Computed values

r2SCAN predicts that Ni on Ge's site in alpha-quartz GeO2 [P3121] (remark: this charge state isn't settled) has a Bader charge on Ni for defect charge state q = +5 of 1.42 e, a Bader charge on Ni for defect charge state q = +3 of 1.45 e, a Bader charge on Ni for defect charge state q = 0 of 1.64 e, a Bader charge on Ni for defect charge state q = -1 of 1.58 e and a Bader charge on Ni for defect charge state q = -2 of 1.33 e.